{"formula": "FeIr2Co4", "sg": "Amm2", "xc": "SevenNet-0 (machine-learned potential)", "volume [Å³ per atom]": 12.1}
{"formula": "V2OH2F2", "sg": "C2/c", "xc": "PET-OMat-S (machine-learned potential)", "volume [Å³ per atom]": 11.7}